optPBE-vdW predicts that AuK5Cl4(010) surface (C2/m) (film 4.4 angstroms in thickness) (remark: doubtful: it includes the strain energy of another functional's geometry) has a surface energy σ of 0.31 J/m2. r²SCAN gives TiHf4N5(100) surface (I4/m) (film 14.1 angstroms in thickness) a surface energy σ of 2.11 J/m2. PBEsol gives Cu5Au4Ni(110) surface (P4/mmm) (film 6.2 angstroms in thickness) a surface energy σ of 1.58 J/m2. SevenNet-0 (machine-learned potential) predicts that B35 iron germanide(10-11) surface (film 7.7 angstroms in thickness) has a surface energy σ of 1.53 J/m2. HISS gives the (010) surface of CdHgSe2 (Cm) (6.5 Å film) (remark: doubtful: it includes the strain energy of another functional's geometry) a surface energy σ of 0.31 J/m2. rigid-ion Morse (force field) gives the (001) surface of SnO2 (Fd-3m) (9.0 Å film) a surface energy σ of 1.31 J/m2. PBEsol gives AlZnTi3(010) surface (Cmcm) (film 10.3 angstroms in thickness) a surface energy σ of 2.51 J/m2. r²SCAN predicts that SnGeO4(110) surface (I4_1md) (film 9.2 angstroms in thickness) has a surface energy σ of 1.18 J/m2. N12 gives marcasite-type osmium ditelluride(010) surface (film 12.8 angstroms in thickness) a surface energy σ of 1.08 J/m2. r2SCAN+SOC gives CuRhCa3(100) surface (Pmmn) (film 12.6 angstroms in thickness) (remark: doubtful: it includes the strain energy of another functional's geometry) a surface energy σ of 0.88 J/m2. PBEsol gives the (110) surface of K2NaZnF6 (Fm-3m) (11.7 Å film) a surface energy σ of 0.39 J/m2. PBEsol predicts that the (100) surface of VMnGa (I4mm) (11.8 Å film) (remark: doubtful) has a surface energy σ of 2.52 J/m2. PBEsol predicts that PtYP(11-20) surface (P-6m2) (film 10.2 angstroms in thickness) has a surface energy σ of 1.60 J/m2. PBEsol predicts that BaO6Br2(010) surface (C2/c) (film 8.1 angstroms in thickness) has a surface energy σ of 0.30 J/m2. PBEsol gives ZnSc2Mg(110) surface (Fm-3m) (film 4.8 angstroms in thickness) a surface energy σ of 1.17 J/m2. PBEsol predicts that silver antimony sulfide(100) surface (Pnma) (film 9.3 angstroms in thickness) has a surface energy σ of 0.35 J/m2. HSEsol gives Rh8ZrSb2(001) surface (Immm) (film 12.1 angstroms in thickness) (remark: doubtful: it includes the strain energy of another functional's geometry) a surface energy σ of 2.15 J/m2. PBEsol predicts that GaReSi(110) surface (P4/nmm) (film 4.5 angstroms in thickness) has a surface energy σ of 2.25 J/m2. MACE-MPA-0 (machine-learned potential) predicts that the (11-20) surface of Ru2RhCo3 (P3m1) (6.6 Å film) has a surface energy σ of 2.57 J/m2. PET-OMat-S (machine-learned potential) predicts that the (100) surface of WPtCu (P4/nmm) (6.9 Å film) has a surface energy σ of 2.38 J/m2. r²SCAN gives the (111) surface of K2Po (Fm-3m) (19.1 Å film) a surface energy σ of 0.15 J/m2. r²SCAN predicts that Bi2Mn2Ba(100) surface (I4/mmm) (film 4.5 angstroms in thickness) (remark: not the ground state; doubtful: it includes the strain energy of another functional's geometry) has a surface energy σ of 0.62 J/m2. r²SCAN predicts that Mn2PuSi2(100) surface (I4/mmm) (film 3.8 angstroms in thickness) (remark: doubtful: it includes the strain energy of another functional's geometry) has a surface energy σ of 2.64 J/m2. LDA gives the (110) surface of MoPt (Pmma) (8.1 Å film) (remark: doubtful: it includes the strain energy of another functional's geometry) a surface energy σ of 3.22 J/m2. HSE06 gives the (110) surface of YRhSb (F-43m) (11.4 Å film) (remark: doubtful: it includes the strain energy of another functional's geometry) a surface energy σ of 1.05 J/m2. r2SCAN+SOC gives CuPdHf(110) surface (I4mm) (film 9.5 angstroms in thickness) (remark: doubtful: it includes the strain energy of another functional's geometry) a surface energy σ of 1.72 J/m2. SevenNet-l3i5 (machine-learned potential) predicts that Rb2TeO2F4(110) surface (C2/m) (film 20.7 angstroms in thickness) has a surface energy σ of 0.15 J/m2. PBEsol gives ZnCu4La5(101) surface (P4/mmm) (film 14.1 angstroms in thickness) a surface energy σ of 1.05 J/m2. BEEF-vdW predicts that Cr4W3V(110) surface (P4/mmm) (film 10.5 angstroms in thickness) (remark: doubtful: it includes the strain energy of another functional's geometry) has a surface energy σ of 3.32 J/m2. PBEsol predicts that GaIn2BiS6(010) surface (P2_1/m) (film 7.6 angstroms in thickness) has a surface energy σ of 0.36 J/m2. HSE06 gives La6CN2(110) surface (P-1) (film 9.3 angstroms in thickness) (remark: doubtful: it includes the strain energy of another functional's geometry) a surface energy σ of 0.74 J/m2. PET-OMat-S (machine-learned potential) gives Al3Zr2(100) surface (Fdd2) (film 4.8 angstroms in thickness) a surface energy σ of 1.68 J/m2.